| formula | symmetry | method | enthalpy of formation [eV/atom] |
|---|---|---|---|
| Ga4Ge2SeS | I-4, tetragonal | DFT (PBEsol) | -0.3 |